compound & space group & functional & refractive index at 589 nm (at 32° from a) & refractive index at 589 nm (at 21° from c) & refractive index at 589 nm (along b) \\
\hline
RaBiBS$_4$ & C2/m & r²SCAN shifted to the HSE06 gap with spin–orbit coupling & 2.42 & 2.76 & 3.13 \\